Simulation summary

Na₅Hf₂F₁₃ (sodium hafnium fluoride) [C2/m], H interstitial defect (Hᵢ) / DD-RSH-CAM / ε(+/-) − E_v: 9.37 eV / E_c − ε(+/-): 4.18 eV
TiAs₂O₇ [C2/c], Ho substituting for Ti (HoTi) / r2SCAN with HSE06 band edges (remark: further charges may be stable; 4f levels left out) / ε(0/-) − E_v: 1.16 eV / E_c − ε(0/-): 3.42 eV
BaHf(BO₃)₂ [R-3c], Be substituting for B (BeB) / hybrid DFT (HSE06) / ε(2+/+) − E_v: 0.29 eV / E_c − ε(2+/+): 6.30 eV / ε(+/-) − E_v: 0.95 eV / E_c − ε(+/-): 5.65 eV
As2Se3 [P-1], N on Se's site, site 2i at 0.32 0.78 0.89 / r2SCAN+rVV10 with HSE06 band edges (remark: further charges may be stable) / ε(0/-) − E_v: 0.36 eV / E_c − ε(0/-): 1.54 eV
Ba₂YGaTe₅ (barium yttrium gallium telluride) [Cmc2₁], Fe substituting for Ga (FeGa) / hybrid DFT (HSE06) / ε(0/-) − E_v: 0.44 eV / E_c − ε(0/-): 0.64 eV
β-Si₃N₄, Au interstitial defect (Auᵢ) / hybrid DFT (HSE06) / ε(+/0) − E_v: 3.32 eV / E_c − ε(+/0): 2.45 eV / ε(0/-) − E_v: 3.48 eV / E_c − ε(0/-): 2.28 eV
Zn₂GaO₂N [Cmc2₁], Ni substituting for Zn (NiZn) / r2SCAN with HSE06 band edges (remark: further charges may be stable) / ε(+/0) − E_v: 1.18 eV / E_c − ε(+/0): 1.46 eV
Cd₂Si₂AsP₃ [C2], Cr substituting for Cd (CrCd) / r2SCAN with HSE06 band edges / ε(+/0) − E_v: 0.34 eV / E_c − ε(+/0): 1.56 eV / ε(0/-) − E_v: 1.47 eV / E_c − ε(0/-): 0.44 eV